DFT results

[r²SCAN+D4] CO2 in Pa-3: ρ = 1.75 g/cm³, decomposition energy (negative if stable) = -209 meV/atom; vs observed: density 1.6 g/cm³ (solid, solid CO2, low temperature)
[GGA-PBE] Cr4MnCoC2 in Pmn21: ρ = 7.54 g/cm³, crystal binding energy relative to isolated atoms = 5.19 eV atom⁻¹, total density of states (TDOS) at EF = 1.16 per eV per atom
[GGA-PBE] LiSc2Pd in Fm-3m: ρ = 4.54 g/cm³, decomposition energy (negative if stable) = 54 meV/atom, crystal binding energy relative to isolated atoms = 3.83 eV atom⁻¹, total density of states (TDOS) at EF = 1.04 per eV per atom
[r²SCAN] BeCl2 in Ia-3d: ρ = 1.71 g/cm³, decomposition energy (negative if stable) = 106 meV/atom, crystal binding energy relative to isolated atoms = 3.68 eV atom⁻¹; vs observed: BeCl2 (phase not stated): density 1.9 g/cm³ (specific gravity), cohesive energy 245.4 kcal/mol, or 3.547 eV per atom (298 K)
[r²SCAN+rVV10] RbTiF4 in P4/mmm: ρ = 3.46 g/cm³, crystal binding energy relative to isolated atoms = 5.06 eV atom⁻¹
[GGA-PBE] PON in R32: ρ = 1.94 g/cm³, decomposition energy (negative if stable) = 54 meV/atom, crystal binding energy relative to isolated atoms = 5.00 eV atom⁻¹
[r²SCAN] Sr2VReO6 in I4/mmm: ρ = 7.04 g/cm³, decomposition energy (negative if stable) = 51 meV/atom, crystal binding energy relative to isolated atoms = 5.98 eV atom⁻¹, total density of states (TDOS) at EF = 0.24 per eV per atom
[r²SCAN+rVV10] MnOCl2·2H2O in C2/m: ρ = 2.66 g/cm³, decomposition energy (negative if stable) = 66 meV/atom, crystal binding energy relative to isolated atoms = 3.60 eV atom⁻¹
[r²SCAN+U] CoCl2 in P42/nmc: ρ = 2.86 g/cm³, decomposition energy (negative if stable) = 49 meV/atom; vs observed: CoCl2 (CdCl2 type, R-3m): density 3.356 g/cm³
[r²SCAN+rVV10] Tl3LuNb2O8 in P-3m1: ρ = 7.51 g/cm³, decomposition energy (negative if stable) = 64 meV/atom, crystal binding energy relative to isolated atoms = 5.85 eV atom⁻¹
[GGA-PBE] Lu2S3 in Fddd: ρ = 6.07 g/cm³, crystal binding energy relative to isolated atoms = 5.54 eV atom⁻¹; vs observed: Lu2S3 (corundum, R-3c): density 6.26 g/cm³
[r²SCAN] CsCuF4 in P4/mmm: ρ = 4.79 g/cm³, crystal binding energy relative to isolated atoms = 3.55 eV atom⁻¹